Calculated properties

- CaSc2Au3 in P4/mmm, No. 123: PBEsol calculated energy gap 0.00 eV
- ZnTe in R-3m, No. 166: B1WC calculated minimum direct band gap 1.697 eV [experimental value: ZnTe (zincblende, F-43m): band gap 2.3 eV]
- Ba2CuO3 in Immm, No. 71, (001)-plane biaxial strain: +1.5%: r2SCAN+SOC calculated energy gap 0.00 eV
- MgZnSe2 in P-4m2, No. 115: PBEsol+D3(BJ) mean atomic volume 23.7 Å3/atom
- Y2ZnNi3 in R-3m, No. 166: HSE06 (remark: without LO-TO splitting) highest optical phonon frequency at Γ 254 cm⁻¹
- In3AlSb4 in Pm, No. 6: r2SCAN density ρ 5.297 g/cm³, ⟨d_NN⟩ 2.756 Å, unit cell dimension a 7.496 Å, lattice constant b 4.555 Å, c-axis lattice parameter 7.882 Å, conventional unit cell angle β 90.01 deg
- ScAgF4 in P4/mmm: HSE06 calculated energy gap 4.68 eV
- K2ScSbTe3S in Pm, No. 6, -1.2% uniaxial deformation along [001]: HSEsol calculated energy gap 1.87 eV
- AgAuN4Te2 in P-1: HSE06+D3 d_max from Te to its first coordination shell 2.680 Å
- Hf2VC2 in R-3m, No. 166: PET-OMat-S (machine-learned potential) min. optical phonon freq. at Γ (imag. as negative) 88.05 cm⁻¹
- Hg2I4BrCl in P1, No. 1: rVV10 electron effective mass 0.45 m₀
- CsAlSeS in Ama2, No. 40, -0.5% uniaxial deformation along [001]: TM strain energy 0.033 meV per atom, longitudinal stress in uniaxial tension (+) or compression (−) -0.043 GPa